Computed values

Sc2MnNi3 [Cmmm], -0.8% uniaxial strain parallel to [001] by PBEsol => lattice parameter a 4.159 Å, unit-cell parameter b 12.71 Å, length of lattice vector c 3.162 Å, theoretical density 6.377 g cm⁻³, mean NN distance 2.556 Å, min. Ni–1NN distance 2.509 Å